Within DD-r2SCAN, Mg(Al)–F(O) in theta-aluminum(III) oxide (ground-state configuration in each charge state) (remark: its two charges lie on unlike sites or axes; not checked against measurements) is found to have a (0/2-) thermodynamic transition level above the valence band edge of 7.79 eV, a pressure dependence of the (0/-2) level above EV, d(ET − EV)/dP of 14 meV/GPa and a d(EC − ET)/dp, 0/-2 level of 31 meV/GPa. an excess oxygen atom in a-Ti42C17N41 (highest transition state along the easiest infinite diffusion path in a single cell, Ti neighbor distances 1.85/2.02/2.12 Å) was studied in r²SCAN (remark: a learned potential made the glass; no mode is imaginary here, as the unstable one also moves the host), where its lowest of the three local vibrational mode (LVM) frequencies of O in the frozen host equals 196 cm^-1, its frequency of the second-lowest of the three oxygen vibrational modes with the host held fixed equals 482 cm^-1 and its vibrational frequency ν_max of O (highest of 3 modes, fixed host) equals 677 cm^-1. the dissociation of CoH(PF3)4* into CoH(PF3)3* and PF3* on the Si-terminated CoSi2(111) slab precovered by N(CH3)2 at 2.7 per nm² (1.49 nm² of surface per periodic cell) was studied in harmonic transition-state theory on rev-vdW-DF2 (remark: this method missed its lab check on clean surfaces' barriers; may be too fast, as any rise to the separated fragments isn't counted), where its log₁₀ of the forward rate constant kf (s⁻¹) at 200 °C equals -0.2, its log₁₀ of the forward rate constant kf (s⁻¹) at 300 °C equals 2.2, its log₁₀ of the forward rate constant kf (s⁻¹) at 400 °C equals 3.9 and its log10(sr) at 300 °C, with sr the reactive sticking coefficient without blocking by the layer equals -8.7. an N dangling bond (backed by two Al and one Ga) near the interface of SiO2 on the polar faces of Al0.25Ga0.75N (0.8 Å into the Al0.25Ga0.75N from interface 2, the N face, (000-1), of Al0.25Ga0.75N against SiO2, total charge 0, reaction: N-H + H′2 → N-H′ + HH′) was studied in RPBE + transition-state theory with a kT/h prefactor (remark: one path at one site in one model; not checked against measurements), where its base-10 logarithm of the zero-point-corrected forward rate in s⁻¹ at 125 °C equals -3.9, its base-10 logarithm of the zero-point-corrected forward rate in s⁻¹ at 400 °C equals 3.2, its log10 k_−1 (k_−1 in s⁻¹, reverse step, ZPE-corrected) at 125 °C equals -3.9 and its log10 k_−1 (k_−1 in s⁻¹, reverse step, ZPE-corrected) at 400 °C equals 3.2.